r²SCAN+rVV10 run on Ge2NbF9 (P-3c1), (10-12) surface finished: surface energy = 0.15 J m⁻²
DFT-r2SCAN run on LaPa3N4 (Cmmm), (310) surface finished: surface energy = 1.60 J m⁻²
DFT-r2SCAN run on Li2Rh2ZnAl2Si (P-4m2), (101) slab finished: surface energy = 1.13 J m⁻²
r²SCAN+rVV10 run on Sr4Be2Sb2S3 (P-3m1), (01-13) slab finished: surface energy = 0.51 J m⁻²
DFT-r2SCAN run on LaIrO3 (Pnma), (110) slab (remark: may be polar) finished: surface energy = 1.55 J m⁻²
DFT-r2SCAN run on Li2Cu8Mg2As4S13 (I222), (101) surface (remark: may be polar) finished: surface energy = 0.48 J m⁻²
DFT-r2SCAN run on Li2Hf6Os5Cu2Sb6 (C2), (001) surface finished: surface energy = 1.59 J m⁻²
DFT-r2SCAN run on ScFe2Si2 (I4/mmm), (001) slab finished: surface energy = 2.00 J m⁻²
r²SCAN+rVV10 run on Cu2Al2Te3S (C2), (110) slab finished: surface energy = 0.53 J m⁻²
DFT-r2SCAN run on Cu2AlBTe4 (I-4), (101) surface finished: surface energy = 0.37 J m⁻²
r²SCAN+rVV10 run on Ag2CdSnSe4 (Pm), (001) slab finished: surface energy = 0.31 J m⁻²
DFT-r2SCAN run on CoNb4S4 (C2/m), (110) slab finished: surface energy = 1.22 J m⁻²
r²SCAN+rVV10 run on Hf3Ge7TcSiF32 (Pm), (001) slab (remark: may be polar) finished: surface energy = 0.33 J m⁻²
DFT-r2SCAN run on TlAuSe (Cmcm), (100) slab finished: surface energy = 0.14 J m⁻²
DFT-r2SCAN run on NaMoO3 (Cmcm), (151) surface finished: surface energy = 0.77 J m⁻²
DFT-r2SCAN run on LiPr2SbO6 (P21/c), (11-2) slab finished: surface energy = 1.22 J m⁻²
DFT-r2SCAN run on Hf23TiO24N16 (Pmm2), (101) slab finished: surface energy = 1.37 J m⁻²
DFT-r2SCAN run on Ca7Zn16GeSb16 (C2/m), (20-1) slab finished: surface energy = 0.47 J m⁻²
DFT-r2SCAN run on Fe6CoPd (P4/mmm), (110) surface finished: surface energy = 2.33 J m⁻²
DFT-r2SCAN run on chalcopyrite BeSnAs2 (I-42d), (213) surface (remark: may be polar) finished: surface energy = 0.96 J m⁻²
r²SCAN+rVV10 run on La2O(CO3)2 (P42/m), (110) slab finished: surface energy = 0.39 J m⁻²
DFT-r2SCAN run on Al17P18H3 (R3m), (01-12) slab (remark: may be polar) finished: surface energy = 1.07 J m⁻²
DFT-r2SCAN run on barium aluminum niobate (P63mc), (10-10) slab finished: surface energy = 0.98 J m⁻²
DFT-r2SCAN run on TiTaVIr3Ge2Bi (Cm), (10-1) slab (remark: may be polar) finished: surface energy = 1.90 J m⁻²